Calculated properties

1. monoclinic GaAuS2 (space group Cc, No. 9): rev-vdW-DF2 (remark: doubtful: it includes the strain energy of another functional's geometry) E_f -0.5 eV/atom
2. hexagonal Co3FeY2 (space group P63/mmc, No. 194): r2SCAN (remark: doubtful: it includes the strain energy of another functional's geometry) E_f -0.1 eV/atom
3. rhombohedral AlPt2Ba2 (space group R-3m, No. 166): LDA (remark: doubtful: it includes the strain energy of another functional's geometry) E_f -0.7 eV/atom
4. ZrNbFe2P2 (space group Pmn21): MS0 (remark: doubtful: it includes the strain energy of another functional's geometry) E_f -0.9 eV/atom
5. Co3Pd4Ni (space group P-6m2): OFR2 E_f 0.1 eV/atom
6. orthorhombic RhLaCa2 (space group Cmcm, No. 63): HSE06 (remark: doubtful: it includes the strain energy of another functional's geometry) E_f -0.5 eV/atom
7. ScMo5 (space group Cmmm): MACE-MPA-0 (machine-learned potential) E_f 0.0 eV/atom
8. ZnSnF6 (space group R-3): PET-MAD-S 1.6+D3(BJ) (machine-learned potential) E_f -2.7 eV/atom
9. monoclinic MnPSe4 (space group C2/m, No. 12), free-standing 2D crystal, number of layers: 1: PBEsol (remark: doubtful: it includes the strain energy of another functional's geometry) E_f -0.2 eV/atom
10. monoclinic Ni3CoCr12Nb4Ta4 (space group C2/m, No. 12): HSE06 (remark: doubtful: it includes the strain energy of another functional's geometry) E_f 0.5 eV/atom
11. orthorhombic Mg2SSe (space group Pmn21, No. 31): mBEEF E_f -1.5 eV/atom
12. Sr2CdPAs (space group Cmc21): PBEsol E_f -1.0 eV/atom
13. tetragonal AgCu3Th4As4O4 (space group I-42m, No. 121): r2SCAN E_f -2.1 eV/atom
14. tetragonal Nb4Sc3LuSi4 (space group I4mm, No. 107): PBEsol E_f -0.7 eV/atom
15. triclinic Ga3Al5Rh8 (space group P1, No. 1): PBEsol E_f -0.8 eV/atom
16. hexagonal CaBaAs2 (space group P-6m2, No. 187): LDA (remark: doubtful: it includes the strain energy of another functional's geometry) E_f -1.1 eV/atom